DFT-r2SCAN run on tetragonal Hf3Fe2Au (P4/mmm) finished: DOS at E_F with SOC = 0.57 per eV per atom
DFT-r2SCAN run on Ir3Bi2S2 (C2/m) finished: DOS at E_F with SOC = 0.34 per eV per atom
DFT-r2SCAN run on tetragonal MnRh5Ir2 (I4/mmm) finished: DOS at E_F with SOC = 0.95 per eV per atom, atomization energy per atom with SOC = 5.41 eV/atom
DFT-r2SCAN run on hexagonal Mn4ZnSnC2 (P-6m2) finished: DOS at E_F with SOC = 0.35 per eV per atom
DFT-r2SCAN run on orthorhombic Y2Ir2Ag (Immm) finished: DOS at E_F with SOC = 0.50 per eV per atom
DFT-r2SCAN run on rhombohedral Y8NTe4S3 (R-3m) finished: DOS at E_F with SOC = 0.26 per eV per atom
r2SCAN+rVV10 run on Pa2InSb3 (P-4m2) finished: DOS at E_F with SOC = 0.62 per eV per atom
r2SCAN+rVV10 run on BaPtBiSb (Cmcm) finished: DOS at E_F with SOC = 0.39 per eV per atom
DFT-r2SCAN run on La6GaSn2 (P-62m) finished: DOS at E_F with SOC = 0.70 per eV per atom
DFT-r2SCAN run on monoclinic Cs5UO6 (C2/m) finished: DOS at E_F with SOC = 0.32 per eV per atom
DFT-r2SCAN run on Ba2PtAu3Ge4 (P-4m2) finished: DOS at E_F with SOC = 0.50 per eV per atom
DFT-r2SCAN run on monoclinic Ba4Pt2Zn (Cm) finished: DOS at E_F with SOC = 0.64 per eV per atom
DFT-r2SCAN run on CaIr2Zn5 (Immm) finished: DOS at E_F with SOC = 0.35 per eV per atom, atomization energy per atom with SOC = 3.03 eV/atom
DFT-r2SCAN run on orthorhombic NbRh2Au (Pmmn) finished: DOS at E_F with SOC = 0.60 per eV per atom
DFT-r2SCAN run on SrIr2In2 (I4/mmm) finished: DOS at E_F with SOC = 0.41 per eV per atom
DFT-r2SCAN run on cubic WZn6 (Fm-3m) finished: DOS at E_F with SOC = 0.40 per eV per atom, atomization energy per atom with SOC = 2.31 eV/atom